We ran DFT-PBE on Sn2GeSi3N8 (C2) (+1.6% biaxial strain in the (001) plane, other dimensions held) (remark: doubtful) and found that its directional harmonic mean hole mass ⟨1/m_h*⟩⁻¹ is 1.685 m₀.
When Pt3Zn3Ga2 (Pmm2) is calculated with SevenNet-l3i5 (machine-learned potential), the minimum optical phonon frequency ω_min at the Γ point (imaginary modes negative) is 38.16 cm^-1.
We ran DFT-PBEsol on MgTiSc2 intermetallic (Pmm2) (pressurized to 8 GPa) and found that its average volume per atom is 19.0 Å³ per atom.
When La2YLuO6 (lanthanum yttrium lutetium oxide) (Pm) (constrained to the La2YScO6 lattice) is calculated with HSE03, the computed smallest valence-to-conduction band gap at the same k-point is 4.451 eV.
We ran MACE-MPA-0 (machine-learned potential) on ordered SrHf0.5Zr0.5O3 (Pmm2) and found that its bulk elastic modulus is 142 GPa.
When ZrS2 (zirconium sulfide) (P-3m1) is calculated with DFT (LDA), the computed E_g is 0.44 eV. When ZrS2 (P-3m1) is measured, the band gap is 1.7 eV.
When Fe2O3 (iron oxide) (R-3c) is calculated with DFT-PBEsol, the lattice constant a is 4.711 Å, the cell parameter along the c axis is 13.21 Å, the mass per unit volume is 6.265 g cm⁻³, the mean nearest-neighbour (NN) spacing is 1.871 Å, the min. Fe–1NN distance is 1.871 Å and the maximum first-shell Fe–neighbour separation r_max is 1.944 Å. Experimentally, Fe2O3 (hematite, R-3c) has a density of 5.27 g/cm³ (298 K).
When cubic BaPbO3 is calculated with DFT-PBE, the bulk elastic modulus is 92 GPa.
When a two-dimensional structure of LaOBiS2 (in-plane ε_xx = ε_yy = +0.8%) is calculated with revPBE+D3(BJ), the ionisation energy is 5.20 eV.
We ran PET-OMat-S (machine-learned potential) on NaFeS2O8 (C2/m) (remark: without LO-TO splitting) and found that its maximum zone-center phonon frequency (no LO-TO splitting) is 1218 cm^-1.
When Fe6PtAu intermetallic (P4/mmm) is calculated with DFT-PBE, the computed E_g is 0.00 eV.
When Ga5BN4As2 (P3m1) is calculated with PET-MAD-S 1.6 (machine-learned potential), the E_f is -0.34 eV/atom.
When PtPd4NiSi3 (Pm) is calculated with RPBE, the E_f is -0.56 eV/atom.
When SmTe (samarium telluride) (P63/mmc) (starting prototype: NiAs) is calculated with DFT (LDA), the density of states N(E) averaged over approximately E_F ± 0.2 eV is 4.975 states/eV per atom, the average band velocity magnitude at E_F is 0.268 10⁵ m/s, the DOS spin polarization near E_F is 97.64 %, the highest spin magnetic moment among all atomic sites is 5.583 μB and the total energy with respect to the NaCl-type structure is 90.19 meV per atom.
When zinc-blende InP (F-43m) ((001)-plane biaxial strain: -2%) is calculated with DFT-PBE, the directional harmonic mean hole mass ⟨1/m_h*⟩⁻¹ is 0.097 m₀, the strain energy is 5.810 meV per atom and the average in-plane stress (σ_xx + σ_yy)/2 (tensile > 0) is -1.791 GPa. Experimentally, unstrained InP (F-43m) has a hole mass of 0.64 m_e (weighted average).
When Sn4Ge3Pb3 (Imm2) is calculated with DFT-PBE, the density of states N(E) averaged over approximately E_F ± 0.2 eV is 0.206 states/eV per atom.